Calculated properties

compound  symmetry  theory  result
Al1 B2 Ti2  Cmmm, no. 65  r2SCAN meta-GGA  ρ 4.23 g cm⁻³; E$_{compound}$ − E$_{competing}$ phases 23 meV per atom; E$_{coh}$ per atom 5.88 eV/atom; electronic DOS g(E$_F$) 0.33 per eV per atom
As2 Se1 Sr2 Th1  P-3m1, no. 164  r2SCAN meta-GGA  ρ 5.86 g cm⁻³; E$_{compound}$ − E$_{competing}$ phases 3 meV per atom; E$_{coh}$ per atom 4.83 eV/atom
Pb1 S2  I4/mcm, no. 140  r²SCAN+rVV10  ρ 6.42 g cm⁻³; E$_{compound}$ − E$_{competing}$ phases 27 meV per atom; E$_{coh}$ per atom 3.51 eV/atom
Ba9 O27 Te1 Zr8  Cm, no. 8  r2SCAN meta-GGA  ρ 6.20 g cm⁻³; E$_{compound}$ − E$_{competing}$ phases 27 meV per atom; E$_{coh}$ per atom 6.58 eV/atom
Al1 Ca1 Cl1 O5 Y2  P4/nmm, no. 129  r²SCAN+rVV10  ρ 4.48 g cm⁻³; E$_{compound}$ − E$_{competing}$ phases 90 meV per atom; E$_{coh}$ per atom 6.52 eV/atom
In1 Pt2 Se3  P-3m1, no. 164  r2SCAN meta-GGA  ρ 9.47 g cm⁻³; E$_{compound}$ − E$_{competing}$ phases 13 meV per atom; E$_{coh}$ per atom 4.07 eV/atom; electronic DOS g(E$_F$) 0.23 per eV per atom
TiO(NO3)2  Fdd2  r²SCAN+U+rVV10  ρ 2.82 g cm⁻³; E$_{compound}$ − E$_{competing}$ phases 73 meV per atom
Al1 Cl1 O4 Y2  Pbcm, no. 57  r²SCAN+rVV10  ρ 4.56 g cm⁻³; E$_{compound}$ − E$_{competing}$ phases 51 meV per atom; E$_{coh}$ per atom 6.73 eV/atom
YNb3O6  P-1  r2SCAN meta-GGA  ρ 5.95 g cm⁻³; E$_{coh}$ per atom 6.86 eV/atom
Ca5Pt2Ge2  Cmce  r2SCAN meta-GGA  ρ 5.48 g cm⁻³; E$_{compound}$ − E$_{competing}$ phases 104 meV per atom; E$_{coh}$ per atom 4.06 eV/atom; electronic DOS g(E$_F$) 0.23 per eV per atom
Hf1 O7 V2  Pa-3, no. 205  r2SCAN meta-GGA  ρ 3.73 g cm⁻³; E$_{compound}$ − E$_{competing}$ phases -41 meV per atom; E$_{coh}$ per atom 6.48 eV/atom
Li2PtAl2  R-3m  GGA-PBEsol  ρ 6.17 g cm⁻³; E$_{compound}$ − E$_{competing}$ phases -13 meV per atom; electronic DOS g(E$_F$) 0.26 per eV per atom